Formula & Space group & System & Method & Remark & Result \\
\hline
isolated neutral Al–Rh atom pair & - & lowest electronic state found, relative to the separated-atom limit & scalar-relativistic Hartree-Fock & not checked against measurements & energy relative to the separated atoms at R = 1.1 Å 61.90 eV; energy relative to the separated atoms at R = 1.2 Å 38.85 eV; energy relative to the separated atoms at R = 1.3 Å 24.31 eV; energy relative to the separated atoms at R = 1.4 Å 15.18 eV; energy relative to the separated atoms at R = 1.5 Å 9.444 eV; energy relative to the separated atoms at R = 1.6 Å 5.848 eV \\
o-HfO2 (Pca2₁, polar) with 4.69% of O sites vacant and uncompensated & - & Hf32O61 cell at zero stress, coherent polarization reversal along the Pbcm pathway, O ions moving across the cation planes & r2SCAN+rVV10 & this method missed its lab check; real films switch at far lower fields & intrinsic coercive field from max. dE/dP along the path, forward switching 15.0 MV/cm; intrinsic coercive field from the maximum slope of the switching path, backward 15.0 MV/cm \\
amorphous In-Ga-Zn oxide (In:Ga:Zn = 5:1:6) & - & Zn atom (neighbours O at 1.89, 1.96 and 2.06 Å; H at 1.63 Å; nearest metal Zn at 2.79 Å; 1.63 Å from the defect) at interstitial H (charge 0; as H on metal; nearest metals Zn at 1.6 Å, Zn at 1.8 Å, Zn at 2.4 Å, Zn at 3.2 Å and Zn at 3.3 Å) & HSE06 on r2SCAN geometries & a learned potential made the glass; the structure isn't a minimum in HSE06; this form is never the stable one in HSE06 & s-like net spin within the atom's PAW radius 0.009 electrons; p component of the local spin magnetization in the PAW sphere 0.029 electrons; l = 2 spin population in the atom's PAW augmentation sphere 0.022 electrons \\
freestanding (001)-oriented ZrO2 thin film 6 cation layers thick, cut from the ferroelectric orthorhombic Pca2_1 phase & - & polar c axis, +1.5% in-plane biaxial strain, 1 OH⁻ on the P+ face and 1 H⁺ on the P− face per 27 Å² & r2SCAN+rVV10 & not checked against measurements; rough, as the bare film leaves this phase & H2O adsorption energy per pair of charges placed on the faces, relative to the clean slab (negative if exothermic) -1.337 eV \\
monoclinic HfO2 & P2_1/c, monoclinic & defect pair of a Sr substitutional on Hf and a C substitutional on O (SrHf–CO), charge +4, at a 3-fold site of O, C1 symmetry, local vibrational mode: the 4th highest of 4 & r2SCAN & its lab check passed, but had no case like this; may lie within the host's longitudinal optical band & harmonic wavenumber ν̃ 850 1/cm; harmonic vibrational wavenumber after ¹²C → ¹³C isotopic substitution of the defect's C 829 1/cm \\
BH* dissociation to B* and H* on the Ru(10-11) surface & - & - & harmonic transition-state theory on rev-vdW-DF2 & this method missed its lab check on barriers & lg(k_fwd/s⁻¹) at 200 °C 12.3; lg(k_fwd/s⁻¹) at 300 °C 12.4; lg(k_fwd/s⁻¹) at 400 °C 12.4; log10 of the site-normalized backward rate constant in s⁻¹ at unit coverages, 300 °C 8.5 \\
Gd-doped monoclinic ZrO2 (P21/c) with Gd on 6.25% of cation sites and charge-compensating vacancies on 1.56% of O sites & - & +1% biaxial strain relative to the polar phase's (001) plane, lowest-energy orientation for this phase, one Zr30Gd2O63 SQS cell & r2SCAN+rVV10 & not checked against measurements & film energy relative to the polar orthorhombic phase (Pca2_1) film -21.6 meV per formula unit \\
Si2N2O & Cmc2_1, orthorhombic & Si monovacancy (VSi), charge -3, spin 1/2, about C1 symmetry, nucleus: Si with 1 O at 1.63 Å and 3 N at 1.65 to 1.74 Å, 1.65 Å from the atom with the most spin & DD-PBE0 on HSE06 geometries & - & net spin within the atom's Voronoi cell 0.006 electrons \\